a collision-limit estimate on CCSD(T)//PBE0-D3(BJ) gives the gas-phase reaction InH2I → InHI + H (remark: not checked against measurements) a log10 of an upper bound on the high-pressure rate constant in s⁻¹ (200 °C) of -14.7, a log10 of an upper bound on the high-pressure rate constant in s⁻¹ (300 °C) of -9.2 and a log10 of an upper bound on the high-pressure rate constant in s⁻¹ (400 °C) of -5.3.
CCSD(T)//ωB97X-D3(BJ) gives electron-impact dissociative attachment of SiOF(OH) gas forming SiO(OH) and F⁻ (remark: not checked against measurements) a thermochemical threshold energy at 0 K of 3.01 eV.
LAK predicts that CaSn (space group Cmcm) (r2SCAN-relaxed structure, c < a < b) has a mean Fermi velocity of 5.29 ×10⁵ m/s.
r²SCAN+rVV10 predicts that a vacuum-separated ZrO₂ (011) slab containing 8 cation planes and constructed from the non-centrosymmetric orthorhombic structure (space group Pca2_1) (1×2 slab, polar c axis, OH⁻ and H⁺ adsorbed on the positive and negative faces respectively, 3 of each per 76 Å² cell) (remark: not checked against measurements; it may have no barrier to the lower form; only metastable) has a polar displacement in the film's middle as a share of the bulk's (along the bulk's direction) of 154 %, a polar displacement of the cations relative to the anions in the film's middle (in-plane magnitude) of 0.314 Å and a polar displacement of the cations relative to the anions in the film's middle (toward the positive face) of 0.317 Å.
HSE06 on r²SCAN+rVV10 geometries predicts that polar orthorhombic (Pca21) Hf0.5Zr0.5O2 with Ta on 3.12% of the cation sites and N on 1.56% of the anion sites (stress-free, one quasi-random Zr16Hf15TaO63N cell, lowest unconstrained path found for polarization reversal in 32 formula units) (remark: not checked against measurements) has a switching barrier of 66.5 meV per formula unit.
transition-state theory on rev-vdW-DF2//r²SCAN+rVV10 predicts that MoOF4 adsorbed on amorphous WO₃, OH coverage 4.1 nm⁻² (native WOx model) (surface cell area 1.46 nm², p = 10 Pa) (remark: not checked against measurements; one patch of a glass that a learned potential made) has a log10 of the equilibrium fractional coverage by the intact molecule, ignoring reactions (250 °C) of -6.4.
PBEsol ΔSCF on r²SCAN+rVV10 geometries gives a Sn atom (bonded to 4 N) of gaseous tetrakis(dimethylamido)tin (Sn(NMe2)4) (isolated, in vacuum) a core-level Sn 3d5/2 binding-energy shift (relative to Sn bonded to 4 C in gaseous SnMe4) of 0.15 eV.
GGA-PBEsol predicts that diffusion of the Al self-interstitial along the coincidence interface of RhAl(110) with O-terminated α-quartz SiO2(0001) (commensurate 10:6 interface supercell, rotated 0°, SiO₂ strained 0.9%/-1.1%) (remark: the same calculation in r2SCAN missed its lab check; an idealized interface) has a segregation energy from the same defect in bulk RhAl (negative if bound) of -10.08 eV.
HSE predicts that a carbon divacancy in 4H-SiC (C(h) and C(k) sites, total magnetization 0 μ_B (q = +2) and 1 μ_B (q = +1)) has a transition level above valence band (+2/+1) of 1.29 eV and a transition level below conduction band (+2/+1) of 1.85 eV.
rev-vdW-DF2 gives H₂O/NiAl(110), clean surface (molecular adsorbate, areal density 1.08 nm⁻²) (remark: the same calculation in r2SCAN+rVV10 missed its lab check) an adsorption energy (negative if bound) of -0.55 eV.
r²SCAN + T-matrix predicts that Si on N's site in BN (space group F-43m) (charge +2, 3 unpaired electrons) (remark: not checked against measurements; the defect's scattering is probably a little low; a weak resonance can come from the cell's size; leaves out scattering by the defect's spin or reorientation) has a resonant phonon-scattering frequency of 9.8 THz.
r²SCAN+rVV10 gives a free-standing θ-Al₂O₃(001) slab (C2/m) with 6 cation layers (indexed on a 11.8 × 2.9 × 5.6 Å cell, 2×1 cell, with 1 × (O replaced by 2 Cl) on each face per 34 Å² cell) (remark: not checked against measurements) a mean bond length of O bound to 4 cations (at the surface) of 1.92 Å and a mean Bader charge of O bound to 4 cations (at the surface) of -1.68 e.